Simulation summary

WNb<sub>3</sub> (Cmme) by DFT (r2SCAN) => atomic volume 17.4 Å³/atom
TaKSe<sub>2</sub> (P6<sub>3</sub>/mmc) by r2SCAN+rVV10 => atomic volume 22.3 Å³/atom
Pd<sub>4</sub>CuO<sub>5</sub> (Ama2) by r2SCAN+U => atomic volume 12.1 Å³/atom
Ti<sub>3</sub>ZnBi<sub>2</sub>Sr<sub>2</sub>O<sub>12</sub> (Cm) by r2SCANh => atomic volume 13.3 Å³/atom